{"formula": "the gas-phase dissociative electron attachment e⁻ + Ti(C5Me5)(OMe)3 → Ti(C5Me5)(OMe)2⁻ + OCH3", "xc": "B2GP-PLYP-D3(BJ)//ωB97X-D3(BJ)", "remark": "not checked against measurements; a ground state's spin is unsure", "0 K thermochemical limit for the reaction [eV]": 4.00}
{"formula": "dissociative ionization of gaseous AsH(OH) by electron impact to give AsH + OH⁺ + 2 e⁻", "xc": "PBE0-D3(BJ)//ωB97X-D3(BJ)", "remark": "not checked against measurements", "0 K thermochemical limit for the reaction [eV]": 16.17}
{"formula": "CCl₂Br + H⁻ channel of DEA to gaseous CHCl₂Br", "xc": "B2GP-PLYP-D3(BJ)//ωB97X-D3(BJ)", "remark": "not checked against measurements", "0 K thermochemical limit for the reaction [eV]": 3.35}
{"formula": "the gas-phase ion-pair formation e⁻ + HfCl2(NH3) → HfCl2⁻ + NH3⁺ + e⁻", "xc": "ωB97M-V//ωB97X-D3(BJ)", "remark": "not checked against measurements; spin-contaminated", "0 K thermochemical limit for the reaction [eV]": 9.62}
{"formula": "gas-phase dissociative ionization e⁻ + Rh(MeCp)(C2H4)2 → Rh(C2H4)2 + MeCp⁺ + 2 e⁻", "xc": "ωB97M-V//ωB97X-D3(BJ)", "remark": "not checked against measurements; a ground state's spin is unsure", "0 K thermochemical limit for the reaction [eV]": 11.32}
{"formula": "electron-attachment-induced fragmentation of vapor-phase CFBr into CF⁻ and neutral Br", "xc": "PBE0-D3(BJ)//ωB97X-D3(BJ)", "remark": "not checked against measurements", "0 K thermochemical limit for the reaction [eV]": 2.18}
{"formula": "gas-phase dissociative ionization e⁻ + SnMe(NMe2)2 → Sn(NMe2)2⁺ + CH3 + 2 e⁻", "xc": "PBE0-D3(BJ)//ωB97X-D3(BJ)", "remark": "not checked against measurements", "0 K thermochemical limit for the reaction [eV]": 7.95}
{"formula": "gas-phase dissociative electron attachment e⁻ + Mo(CO)3(CNMe) → Mo(CO)3 + CNMe⁻ (as loosely held pieces)", "case": "CNMe: methyl isocyanide", "xc": "r2SCAN-D4//ωB97X-D3(BJ)", "remark": "not checked against measurements", "0 K thermochemical limit for the reaction [eV]": 1.99}